ωB97M-V/SMD//B3LYP-D4 gives H<sub>3</sub>O⁺-mediated hydrolytic cleavage of the Si–Si bond in the silicon model cluster SiH(SiH<sub>3</sub>)(OH)-SiH<sub>3</sub> in aqueous acid (3 added explicit waters, c(etchant) = 1 mol/L, along the associative path) (remark: this method missed its lab check; the change with temperature is unreliable; probably too high, as the hydronium must stay beside the bond) a Δ‡G at 80 °C (greatest increase from the reactants or any preceding local minimum) of 165.1 kJ mol⁻¹, a per-bond log10 TST rate (rate in s⁻¹) for 1 M etchant at T = 80 °C of -11.6, a Δ‡G at 160 °C (greatest increase from the reactants or any preceding local minimum) of 182.3 kJ mol⁻¹ and a per-bond log10 TST rate (rate in s⁻¹) for 1 M etchant at T = 160 °C of -9.0.

RPBE at r2SCAN's lattice gives an interstitial fluorine atom adjacent to an interstitial fluorine atom in Si (charge 0, C2h symmetry, local vibrational mode: the highest of 2 found about its light atoms) (remark: further local modes may be missing) a harmonic vibrational frequency (64-site supercell, single k-point) of 546 1/cm.

transition-state theory on rev-vdW-DF2//r2SCAN+rVV10 gives the reaction Mo(cht)(CO)3 → Mo(cht)(CO)2* + CO (Mo(cht)(CO)3 = tricarbonyl(cycloheptatriene)molybdenum) at a full inhibitor layer of aniline (bound by aniline + OH* → C6H6N* + H2O; 4.5 per nm²), less one molecule per cell, on amorphous Al2O3 with 7.2 OH per nm² (1.11 nm² cell, gas at 10 Pa) (remark: not checked against measurements; from a constrained structure, not a true saddle; one patch of a glass that a learned potential made; the final products' energy is unknown; the slab has a lower form; with estimated vibrations) a log10 of the site-normalised net rate (s⁻¹) at 150 °C, parallel reactions not considered of -54.7, a log10 of the site-normalised net rate (s⁻¹) at 250 °C, parallel reactions not considered of -44.7 and a log10 of the site-normalised net rate (s⁻¹) at 350 °C, parallel reactions not considered of -37.8.

rev-vdW-DF2 gives orthorhombic zirconium phosphide (Zr<sub>2</sub>P) in Cmmm, #65 a d<sub>min</sub>(P-Zr) of 2.589 angstrom and a closest Zr–Zr separation of 3.030 angstrom.

PBEsol on r2SCAN+rVV10 geometries gives ferroelectric orthorhombic (Pca2_1) Hf<sub>0.5</sub>Zr<sub>0.5</sub>O<sub>2</sub>(111) sandwiched between short-circuited Ag(111) electrodes (monodomain ordered-alloy ferroelectric 6 cation layers thick, fcc Ag constrained to its in-plane lattice, abrupt interfaces, polarization with respect to Fm-3m fluorite) (remark: the same calculation in HSE06 missed its lab check; the electrode is strained by up to 6.6%; an electrode reconstructed) an E<sub>C</sub> − E<sub>F</sub> at the interface that the polarisation points away from of 1.48 eV, an electron injection barrier at the electrode to which the polarization points of 0.83 eV, a p-type SBH (polarization away from the interface) of 2.54 eV and an E<sub>F</sub> − E<sub>V</sub> at the interface that the polarisation points towards of 3.19 eV.

B2GP-PLYP-D3(BJ)//ωB97X-D3(BJ) predicts that the gas-phase dissociation ZrCl4(NHMe2) → ZrCl4 + HNMe2 (remark: not checked against measurements) has a bond strength (BDE, 0 K) of 1.17 eV.

r2SCAN predicts that the (01-12) surface of Be in P63/mmc (15.8 Å slab, cut between atomic planes 0.44 Å apart, reconstructed in a cell of 2.26 × 10.60 Å, for the Be atom 0.94 Å below the outermost atom) has a closest Be–Be separation of 2.122 angstrom.

PBEsol on HSE06 geometries gives an interstitial fluorine atom in bixbyite In<sub>2</sub>O<sub>3</sub> in Ia-3, #206 (charge 0, spin 1/2, about C1 symmetry, nucleus: In with 6 O at 2.16 to 2.26 Å and 1 F at 2.17 Å, 2.17 Å from the atom with the most spin) an e²Qq/h of ¹¹⁵In of -107 MHz and a Voronoi atomic spin population ρ of -0.003 electrons.